| Crystal | Symmetry | Functional | Mean density of states in a window of roughly ±0.2 eV centred on E<sub>F</sub> [states/eV per atom] |
|---|---|---|---|
| TaWNb<sub>2</sub>P<sub>4</sub> | #42 | MS0 | 0.300 |